ordered Zr0.5Ti0.5Te3 [Pm] / HSE06+D3(BJ) / calculated bandgap energy: 0.00 eV